With r²SCAN+rVV10, we obtain for K$_{2}$NaNpSe$_{4}$ [#10] an electron DOS mass m$_{de}$ of 4.6 m0, a conduction-band effective DOS at 300 K of 2.5e+20 per cm³, a separation between the lowest conduction band and the next one of the same spin of 0.06 eV, a hole effective mass m$_{h}$* of 5.3 m0, a DOS effective mass m*$_{DOS}$ (holes) of 6.2 m0 and a valence band effective density of states N$_{v}$ at 300 K of 3.9e+20 per cm³.